formula, symmetry, system, functional, remark, result
polar dissociation of an isolated SiHF2Br molecule to SiF2Br⁺ and H⁻ by electron impact, -, -, ωB97M-V//ωB97X-D3(BJ), not checked against measurements, thermochemical threshold energy at 0 K 11.61 eV
a-InGaZnO4 cooled at a rate of 3 × 10¹² K/s, -, "O atom (bonded to 3 Ga and 1 Zn; 2.73 Å from the defect) at interstitial H (charge -1; as H on metal; nearest metals Zn at 1.6 Å, Zn at 1.9 Å, In at 2.5 Å, Zn at 2.7 Å and In at 2.8 Å)", LAK on r2SCAN geometries, such values missed their lab check; a learned potential made the glass; usually not the lowest form at this charge; includes a lasting rearrangement of the glass, quadrupole coupling C_Q of ¹⁷O -2.71 MHz
OH-terminated amorphous SiO2 (4.1 OH nm⁻²), -, "reaction HexSH → C6H13S* + H* (by S-H scission, opening one of the surface's Si-O bonds; HexSH = hexanethiol), at a gas pressure of 10 Pa, in a 1.45 nm² simulation cell", transition-state theory on r2SCAN+rVV10, this method missed its lab check on sticking probabilities; a lower path may exist; one patch of a glass that a learned potential made; the saddle covers only part of the step; the slab has a lower form; with estimated vibrations, log10 of the prefactor of the reaction from the adsorbed state in s⁻¹ (250 °C) 12.3; log10 of the rate constant of the reaction from the adsorbed state in s⁻¹ (250 °C) -4.0
Si(111) covered by 1 ML H (one per top Si atom), -, "etch step H2O2(g) → H2O (near the surface, with no covalent bond to it) + O (on its neighbour Si and the site's own Si), with the surface's Si-Si (the named bond) parted (the first reaction of H2O2 near the Si-Si back bond of (*Si)2SiF2; once the site has reacted with 1 HF), 1.15 nm^2 surface supercell", r2SCAN+rVV10, this method missed its lab check on barriers; another bond may react more easily, activation barrier (from the adsorbed state) 0.32 eV; transition-state energy (relative to the separated reactants) -0.01 eV; reverse barrier 5.32 eV; overall barrier (largest rise from any state to a later one) 0.32 eV
the reaction AlClF2* → AlClF* + F* on Al-terminated γ-TiAl(110), -, -, RPBE//rev-vdW-DF2, this method puts whole depositions too far uphill, reaction energy (each species adsorbed separately) 0.47 eV
Rh(CO)2 adsorbed on Rh(111) with an O precoverage of 9.9 nm⁻², -, cell cross-section 1.01 nm^2, rev-vdW-DF2, the search may have missed a lower arrangement of the layer, shortest bond from adsorbate Rh to surface Rh 2.79 Å; Rh-C bond length within the adsorbate 1.85 Å; C-O bond length within the adsorbate 1.15 Å
reaction (CF3)2CHOH(g) → CF3CHOH(g) + CF3(g), -, parent molecule: hexafluoroisopropanol, r2SCAN-D4//ωB97X-D3(BJ), not checked against measurements, bond dissociation energy at 0 K 3.44 eV
gaseous Ni(tmeda)(CH3O)Cl, -, tmeda: tetramethylethylenediamine, ωB97M-V//ωB97X-D3(BJ), -, ground-state spin multiplicity 3
gaseous AlH2(OSiH3), -, name: dihydrido(siloxo)aluminium, r2SCAN-D4//ωB97X-D3(BJ), not checked against measurements, vertical ionization energy 9.95 eV; adiabatic ionization energy 9.99 eV; adiabatic electron affinity 0.54 eV; anion vertical detachment energy 1.37 eV
α-Si3N4, -, "Ti_Si center, Wyckoff position 6c, coordinated by 4 N at an average distance of 1.74 Å", r2SCAN with HSE06 band edges, the carriers may be the host's own; a charge may not be stable; this method missed its lab check, lowest stable charge -2 e
Pb2ZrTiO6 (lead zirconium titanium oxide), #160, In_Ti center, r2SCAN, this charge state isn't settled, "distance from the In atom to its nearest neighbour, O (charge 0) 2.10 Å; displacement of the In atom from the lattice site (charge 0) 0.05 Å; distance from the In atom to its nearest neighbour, O (charge -1) 2.08 Å; displacement of the In atom from the lattice site (charge -1) 0.04 Å"
AgTe3 (silver telluride), #229, at the r2SCAN equilibrium geometry, LAK, "without dispersion, so weakly bound layers or chains may lie too far apart; the lattice has imaginary phonons at 295 K in one or more functionals", mean Fermi velocity 10.9 ×10⁵ m/s
bare bixbyite-type In2O3(111), -, "reaction In* + WF6(g) → [1 W in In's place, with 3 F adsorbed]* + InF3(g) at a top In atom (originally bonded to 5 O), 1.78 nm^2 surface supercell", r2SCAN+rVV10, not checked against measurements, reaction energy of the conversion -0.32 eV
OH-terminated amorphous Al2O3 (7.2 OH nm⁻²), -, "Mo(CO)6 adsorbed on a full inhibitor layer of butylphosphonic acid (bound by BuPO3H2 + OH* → PC4H10O3* + H2O; 5.4 per nm²), less one molecule per cell,, simulation cell cross-section 1.11 nm²", transition-state theory on optB88-vdW//r2SCAN+rVV10, not checked against measurements; one patch of a glass that a learned potential made; the reference layer relaxed to a lower form; the slab has a lower form; with estimated vibrations, Arrhenius activation energy of molecular desorption (250 °C) 0.72 eV; log10 of the rate constant of molecular desorption in s⁻¹ (150 °C) 7.8; log10 of the rate constant of molecular desorption in s⁻¹ (250 °C) 9.5; log10 of the rate constant of molecular desorption in s⁻¹ (350 °C) 10.6
arsenic replacing one host atom in the outermost plane of the copper (100) surface, -, -, RPBE on rescaled rev-vdW-DF2 geometries, the same calculation in rev-vdW-DF2 missed its lab check on pure metals, "substitution energy (As taken from gaseous AsH3 minus 3/2 H2, Cu returned to solid Cu) -1.03 eV; segregation energy (from the like site 5.4 Å deep, negative if this site is favored) -0.87 eV"
gaseous GeCl(NMe2)⁺, -, "doublet, cation of: chloro(dimethylamido)germanium", ωB97X-D3(BJ), -, Hirshfeld charge on the Ge atom 0.58 e; Hirshfeld charge on the Cl atom -0.05 e; Hirshfeld charge on the dimethylamido ligand 0.47 e; Hirshfeld spin population on the Ge atom 0.04; Hirshfeld spin population on the Cl atom 0.01; Hirshfeld spin population on the dimethylamido ligand 0.95